crystal; space group; case; functional; electron affinity [eV]
(110) cubic barium chloride surface; Fm-3m, no. 225; 10.3 Å film; DFT-PBE; 1.5